crystal; symmetry; case; functional; remark; maximum zone-center phonon frequency (no LO-TO splitting) [1/cm]
MoN; P63/mmc; -; PET-OMAD-S (machine-learned potential); without LO-TO splitting; 620
Cd5Se4Te; I4/mmm; -; PET-MAD-S 1.6 (machine-learned potential); without LO-TO splitting; 165
Fe2Pd3Cu; P4/mmm; on the lattice of Fe2Pd3Au; HSE06 hybrid DFT; without LO-TO splitting; 205
GePb2Si2C4Sn; P1; +1% uniaxial strain along [001], other dimensions held; HSE06 hybrid DFT; without LO-TO splitting; 734
Sr4Sb2O; I4mm; -; SevenNet-0+D3(BJ) (machine-learned potential); "doubtful; without LO-TO splitting"; 297
MgCd2HgTe4; Pm; -; HSE06 hybrid DFT; without LO-TO splitting; 248
Sc3Sb2Se; Immm; -3.6% uniaxial strain along [100]; r2SCAN meta-GGA; without LO-TO splitting; 248
LiYI4; C2/m; -; r2SCAN+D3(BJ); without LO-TO splitting; 235
Pd2In2Sn; P-3m1; -; PET-MAD-S 1.6 (machine-learned potential); without LO-TO splitting; 161
CuSnS3; R-3; -0.75% uniaxial strain along [0001]; r2SCAN+D3(BJ); without LO-TO splitting; 352
CaLaRhCu; Amm2; -; DFT (PBEsol); without LO-TO splitting; 189
Sr2RuGa; R3m; -; PET-MAD-S 1.6 (machine-learned potential); without LO-TO splitting; 234
RbCaH2F; P4/mmm; -; HSE06 hybrid DFT; without LO-TO splitting; 1114
In2Ga2PSb3; P3m1; on the lattice of In2Ga2AsSb3; DFT (PBEsol); without LO-TO splitting; 297
YBS3; C2/m; +1.5% biaxial strain in the (001) plane; PET-OMAD-S (machine-learned potential); without LO-TO splitting; 679
VTi3C2N2; P4/mmm; -; DFT (PBEsol); without LO-TO splitting; 655
ordered CdSe0.5Te0.5; I-42d; -; DFT (PBEsol); without LO-TO splitting; 182
LuAgF4; P4/mmm; -; WC; without LO-TO splitting; 438
NaLiV2S4; P-3m1; on the lattice of NaLiTa2S4; PET-OMAD-S (machine-learned potential); without LO-TO splitting; 416
V5RuSi2; P-4m2; -; PET-OMAD-S (machine-learned potential); without LO-TO splitting; 384
Hg3MgS2Se2; Cmm2; -; DFT (PBEsol); without LO-TO splitting; 328
YSi2; P6/mmm; -; HSE06 hybrid DFT; without LO-TO splitting; 401
CsZn2BO3Cl2; R32; -1.5% biaxial strain in the (0001) plane; r2SCAN meta-GGA; without LO-TO splitting; 1280
D1a MoNi4; -; +3% biaxial strain in the (001) plane; HSE06 hybrid DFT; without LO-TO splitting; 255